Computed values

Measurements on SnGaCuSe4 (tetragonal) find a band gap of 1.42 eV. We ran r²SCAN+rVV10 on SnGaCuSe4 (space group I-4) and found that its theoretical bandgap energy is 0.78 eV.
When BiGa3N20O56 (space group I-4) is calculated with HSE06+D3, the theoretical bandgap energy is 3.83 eV.